First-principles data

PBEsol on r2SCAN geometries predicts that Ga_Si in RuSi (space group Pm-3m) (remark: not checked against measurements; may not be converged with the cell's size) has a solution energy of Ga relative to bulk Ga and bulk Si of 0.36 eV.

RPBE on r2SCAN geometries predicts that Ge_i in V2AlC (space group P63/mmc) (remark: not checked against measurements) has an E_sol(Ge) vs. bulk Ge of 3.45 eV.

DD-PBE0 on r2SCAN geometries gives a single Rh impurity atom in amorphous BN with sp² bonding (charge +1, Fermi level at mid-gap, mean over cells' lowest sites) (remark: not checked against measurements; the glass is a bond-switching model; the guest binds to a flaw of the glass in some cells; the glass settled further in some cells) a dissolution energy with respect to a free Rh atom of -3.34 eV.

PBEsol on r2SCAN geometries gives interstitial Re in amorphous WSi2 (relaxed from the largest voids, mean over sites) (remark: not checked against measurements; a learned potential made the glass) an incorporation energy with respect to bulk Re of -0.62 eV.

r2SCAN predicts that In_N in NbN (space group P-6m2) (rich limits set by the pure elements or spontaneous vacancies, ignoring other compounds) (remark: not checked against measurements) has a solution energy of In under Nb-rich conditions, relative to bulk In of 10.00 eV and a solution energy of In under N-rich conditions, relative to bulk In of 12.65 eV.

optB86b-vdW on r2SCAN geometries predicts that La_Si in IrSi (space group Pnma) (remark: not checked against measurements; may not be converged with the cell's size) has a solution energy of La relative to bulk La and bulk Si of 2.70 eV.

r2SCAN+rVV10 on rescaled r2SCAN geometries predicts that S_i in TiSi (space group Pnma) (most stable site, S next to 4 Ti and 4 Si, S taken from H2S with release of H2) (remark: not checked against measurements) has an E_sol (no ZPE) of 3.07 eV and an E_sol incl. r2SCAN ZPE of 3.00 eV.

RPBE on r2SCAN geometries gives a vanadium interstitial defect in NiSi2 (space group Fm-3m) (remark: not checked against measurements) an E_sol(V) vs. bulk V of -0.50 eV.